First-principles data

When the reaction Mo(CO)6 → Mo(CO)5* + CO at a full inhibitor layer of butylphosphonic acid (bound by BuPO3H2 + OH* → PC4H10O3* + H2O; 3.4 per nm²) on amorphous SiO2 film surface with an areal OH density of 4.1/nm² (1.45 nm² cell, gas at 10 Pa) is calculated with transition-state theory on HSE06-D3(BJ)//r²SCAN+rVV10 (remark: not checked against measurements; from a constrained structure, not a true saddle; one patch of a glass that a learned potential made; the slab has a lower form; with estimated vibrations), the log10 of the rate constant from the adsorbed state in s⁻¹ at 250 °C is -11.7.
When an O atom (bonded to 1 In and 2 Ga; 2.68 Å from the defect) at an O vacancy holding one H (charge +1; as H on metal; the missing O was bonded to 1 In, 1 Ga and 2 Zn; nearest metals Zn at 1.7 Å, Zn at 1.8 Å, Ga at 2.1 Å, In at 3.0 Å and Zn at 3.2 Å) in amorphous InGaZnO4 generated with a cooling rate of 3 K/ps is calculated with r2SCAN (remark: not checked against measurements; a learned potential made the glass; includes a lasting rearrangement of the glass; without the cell's charged background, about 0.2 eV higher per unit of positive charge; with the core hole its sign may differ), the initial-state O 1s core-level binding energy shift relative to the O average in the defect-free film is 0.17 eV and the initial-state chemical shift of the O 1s XPS binding energy from the same atom's defect-free value is -0.09 eV.
When S substituting for C (S(C)) in 3C-SiC (in its lowest form at each charge) is calculated with r2SCAN (remark: not checked against measurements), the elastic dipole P at charge +2, Fermi level at the valence band maximum, with Pij = P δij (positive for expansion of the host) is 13.9 eV.
We ran rev-vdW-DF2 on Al(CH3CH(CH2)CH3)Br2 adsorbate on Al3Sc(111) with mixed Al/Sc termination (remark: this method missed its lab check on binding energies) and found that its harmonic free energy of adsorption at 10 Pa and 200 °C is -0.75 eV, its harmonic free energy of adsorption at 10 Pa and 300 °C is -0.47 eV and its harmonic free energy of adsorption at 10 Pa and 400 °C is -0.19 eV.
We ran r²SCAN+rVV10 on InCp adsorbed on bare Cu(111) (coverage 1.14 per nm², intact) (remark: this method missed its lab check) and found that its adsorption energy (negative if bound) is -1.55 eV.
We ran optB88-vdW//rev-vdW-DF2 on the reaction Ni(dmap)2* + H* → Ni(dmap)* + Hdmap* on Ni(111) (Hdmap: 1-dimethylamino-2-propanol, dmap: 1-dimethylamino-2-propoxide) (remark: the same calculation in rev-vdW-DF2 missed its lab check; the saddle is only one stage's, and another may be higher; DFT didn't follow the whole path) and found that its transition-state energy relative to the separately adsorbed reactants is 0.99 eV.
We ran one-shot HSE06 on r²SCAN+rVV10 orbitals and geometries on an isolated slab with 3 metal-atom layers built from bulk Fm-3m HfO2 in the (110) orientation (bare, held to its symmetry) (remark: not checked against measurements; keeps its phase only while its symmetry is held; the k-mesh can miss a band edge) and found that its electron affinity E_vac − EC (bulk EC, avg. of both faces) is 0.86 eV.
When the reaction Ru(PhEt)(Et-chd) → Ru(PhEt)* + Et-chd* (Ru(PhEt)(Et-chd) = (1-ethyl-1,4-cyclohexadiene)(ethylbenzene)ruthenium) at a full inhibitor layer of bis(dimethylamino)dimethylsilane (bound by SiMe2(NMe2)2 → SiC6H17N2* + ½ H2; 1.9 per nm²) on Ru (0001), bare (1.57 nm² cell) is calculated with rev-vdW-DF2//r²SCAN+rVV10 (remark: not checked against measurements; a spectator ligand has slipped on or left its metal; the inhibitors move aside, over an unknown barrier), the reaction energy with the products still adsorbed, referenced to the separated reactants is -0.14 eV.